DFT results

At the PBEsol+SOC level, the (11-20) surface of SrAlGe (P-6m2) (12.9 Å film) shows an electron work function of 3.67 eV.
According to r2SCAN, the (11-20) surface of barium nitride Ba2N (R-3m, rhombohedral) (11.8 Å thick film) has an electron work function of 2.10 eV.